DFT results

## CaFe3Al9 (space group C2/m)
r2SCAN, with independent particles results
film k at 193 nm: 2.50
index of refraction of the film at 193 nm: 0.96